DFT results

- BaSrNiAsO6 (space group F-43m, #216), under uniaxial strain of +3% in the [001] direction: PET-MAD-S 1.6 (machine-learned potential) strain energy 1.358 meV atom⁻¹, applied uniaxial stress (σ > 0 for tension) 0.792 GPa
- Ge3Si7 (space group Cm), -1.2% uniaxial strain along [100]: PET-OMAD-S (machine-learned potential) strain energy 1.201 meV atom⁻¹, applied uniaxial stress (σ > 0 for tension) -1.571 GPa
- Rb2PdAgF6 (space group I4/mmm, #139), under uniaxial strain of -3% in the [001] direction: PET-MAD-S 1.6 (machine-learned potential) strain energy 4.490 meV atom⁻¹, applied uniaxial stress (σ > 0 for tension) -3.148 GPa
- AlSb (space group F-43m), -1% uniaxial strain along [111]: MACE-MPA-0 (machine-learned potential) strain energy 0.763 meV atom⁻¹, applied uniaxial stress (σ > 0 for tension) -0.818 GPa
- Sc2In2Al3N7 (space group R3m), -3% biaxial strain in the (0001) plane: CHGNet 0.3.0 (machine-learned potential) strain energy 21.67 meV atom⁻¹, average in-plane normal stress (+ tensile, − compressive) -11.18 GPa
- Ba2PCl (space group R-3m, #166), under uniaxial strain of -0.8% in the [11-20] direction: GGA-PBEsol strain energy 0.334 meV atom⁻¹, applied uniaxial stress (σ > 0 for tension) -0.360 GPa
- Ta3NbO10 (space group Pm), +1.5% uniaxial strain along [001], other dimensions held: PET-OMat-S (machine-learned potential) strain energy 3.112 meV atom⁻¹, applied uniaxial stress (σ > 0 for tension) 4.593 GPa
- Cs2LiCoF6 (space group R-3m), +2% biaxial strain in the (0001) plane: SevenNet-0 (machine-learned potential) strain energy 2.093 meV atom⁻¹, average in-plane normal stress (+ tensile, − compressive) 1.024 GPa
- In2SeS (space group P-3m1, #164), -4.5% isotropic strain within the (0001) plane: PET-OMAD-S+D3(BJ) (machine-learned potential) strain energy 32.07 meV atom⁻¹, average in-plane normal stress (+ tensile, − compressive) -4.677 GPa
- perovskite KMgH3, +1.5% biaxial strain parallel to (001), zero out-of-plane strain: r²SCAN strain energy 1.317 meV atom⁻¹, average in-plane normal stress (+ tensile, − compressive) 1.308 GPa
- Zn5Ga (space group P-6m2, #187), under uniaxial strain of -3% in the [1-100] direction: GGA-PBEsol (remark: doubtful) strain energy 2.504 meV atom⁻¹
- Nb4Cr4CN3 (space group Amm2, #38), shear strain of +2.25% between the [100] and [010] directions: SevenNet-0 (machine-learned potential) strain energy 2.364 meV atom⁻¹, tangential stress 3.003 GPa
- YScAlN3 (space group Imm2, #44), -3% isotropic strain within the (010) plane: PET-OMat-S (machine-learned potential) strain energy 28.95 meV atom⁻¹, average in-plane normal stress (+ tensile, − compressive) -14.17 GPa
- CdZn5O6 (space group P3m1, #156), +0.5% isotropic strain within the (0001) plane: GGA-PBE strain energy 0.287 meV atom⁻¹, average in-plane normal stress (+ tensile, − compressive) 0.890 GPa
- InAl7N8 (space group P4/mmm, #123), +1% isotropic strain within the (001) plane: PET-MAD-S 1.6 (machine-learned potential) strain energy 2.272 meV atom⁻¹, average in-plane normal stress (+ tensile, − compressive) 4.003 GPa
- CoNi2Si6 (space group Immm), +0.75% biaxial strain in the (001) plane: CHGNet 0.3.0 (machine-learned potential) strain energy 0.529 meV atom⁻¹, average in-plane normal stress (+ tensile, − compressive) 0.842 GPa